First-principles data

When H2O2 adsorbed on α-cristobalite SiO2(101) with 4.9 Si-CH3 per nm² (coverage 0.61 per nm², intact) is calculated with r2SCAN+rVV10 (remark: not checked against measurements), the adsorption energy (negative if bound) is -0.49 eV.
We ran r2SCAN+rVV10 on trifluoroacetylacetone (enol) adsorbed on bare Ge(100), with buckled dimers (p(2×2)) (not dissociated, surface concentration 0.78E14 cm-2) (remark: this method missed its lab check) and found that its adsorption energy (negative if bound) is -1.67 eV.
We ran rev-vdW-DF2//r2SCAN+rVV10 on thiophene adsorbed on Si(100)-(2×1), with one H on each dimer atom (not dissociated, surface concentration 0.85E14 cm-2) (remark: not checked against measurements) and found that its adsorption energy (negative if bound) is -0.30 eV.
When Sn(NMe2)4 adsorbed on 4H-SiC(0001), with one H on each top Si atom (not dissociated, surface concentration 1.02E14 cm-2) is calculated with HSE06-D3//r2SCAN+rVV10 (remark: not checked against measurements), the adsorption energy (negative if bound) is -0.71 eV.
When adsorbed SiH₂Cl₂ on amorphous Al₂O₃ at an OH coverage of 7.2 groups per nm² (not dissociated, surface concentration 0.90E14 cm-2) is calculated with HSE06-D3//r2SCAN+rVV10 (remark: not checked against measurements; one small patch, and a learned potential made the glass; the surface is metastable, as it has a lower form; a bond of the surface opens), the adsorption energy (negative if bound) is -1.24 eV.
We ran HSE06-D3//r2SCAN+rVV10 on the β-Si₃N₄(0001) surface bearing 6.0 NH₂ and 6.0 NH per nm², with adsorbed W(CO)₆ (not dissociated, surface concentration 0.67E14 cm-2) (remark: not checked against measurements; at best metastable, as a reacted form is lower in r2SCAN+rVV10) and found that its adsorption energy (negative if bound) is -0.50 eV.
When HF on clean amorphous HfO₂ (not dissociated, surface concentration 0.84E14 cm-2) is calculated with rev-vdW-DF2//r2SCAN+rVV10 (remark: not checked against measurements; one small patch, and a learned potential made the glass; at best metastable, as a reacted form is lower in r2SCAN+rVV10), the adsorption energy (negative if bound) is -0.71 eV.
When AlMeCl2 adsorbed on bare anatase TiO2(101) (coverage 0.86 per nm², intact) is calculated with ωB97M-V//r2SCAN+rVV10 (remark: not checked against measurements; counts from the monomer, though the vapour can be largely dimers), the adsorption energy (negative if bound) is -2.58 eV.
When WCl₅/h-BN (freestanding monolayer) (not dissociated, surface concentration 0.74E14 cm-2) is calculated with rev-vdW-DF2//r2SCAN+rVV10 (remark: not checked against measurements), the adsorption energy (negative if bound) is -0.42 eV.
We ran optB88-vdW//rev-vdW-DF2 on W(110) with adsorbed N(CH₃)₃ (remark: the same calculation in rev-vdW-DF2 missed its lab check) and found that its adsorption energy (negative if bound) is -1.28 eV and its formation energy (against CH4(g), NH3(g) and H2(g)) is 1.33 eV.
We ran optB88-vdW//rev-vdW-DF2 on RuCl4 adsorbed on Ru(0001) (remark: the same calculation in rev-vdW-DF2 missed its lab check) and found that its adsorption energy (negative if bound) is -6.04 eV and its formation energy (against Ru(s), HCl(g) and H2(g)) is -4.41 eV.
We ran r2SCAN+rVV10 on atomic Br adsorbed on Ir(111), with a quarter layer of O in fcc hollows (2×2) (coverage 0.98 per nm²) (remark: not checked against measurements) and found that its adsorption energy (negative if bound) is -2.80 eV and its adsorption energy (against half a free Br2 molecule) is -1.63 eV.
We ran rev-vdW-DF2 on Mo(110) with adsorbed MoOF₃ (remark: this method missed its lab check) and found that its adsorption energy (negative if bound) is -4.23 eV and its formation energy (against Mo(s), HF(g), H2O(g) and H2(g)) is -4.16 eV.
When adsorbed SiH₄ on a bare β-Mo₂N (001) surface (not dissociated, surface concentration 0.69E14 cm-2) is calculated with rev-vdW-DF2 (remark: the same calculation in r2SCAN+rVV10 missed its lab check; the surface is metastable, as it has a lower form; at best metastable, as a reacted form is lower in r2SCAN+rVV10), the adsorption energy (negative if bound) is -0.97 eV.
When Al(N(CH3)2)F2 adsorbed on Al/Ni-terminated NiAl(110) is calculated with rev-vdW-DF2 (remark: this method missed its lab check), the adsorption energy (negative if bound) is -2.29 eV and the formation energy (against Al(s), CH4(g), NH3(g), HF(g) and H2(g)) is -3.28 eV.